DFT results

Si2SnGe in P-4m2, tetragonal, 1 + 1 superlattice | WC | bulk modulus: 70 GPa
MoPdPt in Cmme, 2 + 2 superlattice | PBEsol | bulk modulus: 258 GPa
MnCu4ZnInGa in P4/mmm, tetragonal, 1 + 1 superlattice | MACE-MPA-0 (machine-learned potential) (remark: doubtful: it relaxed to a cell whose proportions differ from the given one's by over 8%) | bulk modulus: 108 GPa
InGaP2 in P3m1, trigonal, 2 + 2 superlattice | MACE-MPA-0+D3(BJ) (machine-learned potential) | bulk modulus: 74 GPa
Hf2AuIn in I4/mmm | PET-OMat-S (machine-learned potential) | bulk modulus: 115 GPa
Mn4FeCoNi2 in Pmmm, orthorhombic, 1 + 1 superlattice | MEAM (force field) | bulk modulus: 161 GPa
TaNbNi3 in P21/m, 2 + 2 superlattice | MACE-MPA-0 (machine-learned potential) | bulk modulus: 171 GPa
CeCuSi in P6_3/mmc, hexagonal | MACE-MPA-0 (machine-learned potential) | bulk modulus: 74 GPa